Calculated properties

Task: estimate the LDA (VWN)+SOC result for Pt3Cd in Pm-3m (with the lattice vectors of Pt3In) (remark: doubtful).
Answer: D(E) averaged from about 0.2 eV below to about 0.2 eV above EF 0.921 states/eV per atom and mean carrier speed at the Fermi energy 3.524 10⁵ m/s

Q: What does HISS+SOC give for NiAuIn in Imma (uniaxial strain ε = +2% along [010])?
A: The D(E) averaged from about 0.2 eV below to about 0.2 eV above EF is 0.327 states/eV per atom, the strain energy is 1.569 meV per atom and the tension-positive uniaxial stress is 1.523 GPa.

Task: estimate the WC result for Ir4Ni in R-3m.
Answer: D(E) averaged from about 0.2 eV below to about 0.2 eV above EF 1.176 states/eV per atom

Q: What does DFT-PBEsol give for TiTaAgC in R3m?
A: The D(E) averaged from about 0.2 eV below to about 0.2 eV above EF is 0.523 states/eV per atom, the mean carrier speed at the Fermi energy is 1.941 10⁵ m/s, the isotropic shear modulus μ (Hill approximation) is 61.64 GPa, the isotropic Young's modulus in the Voigt–Reuss–Hill (VRH) scheme is 164.5 GPa, the elastic stiffness constant C11 is 302.6 GPa and the elastic stiffness constant C12 is 89.01 GPa.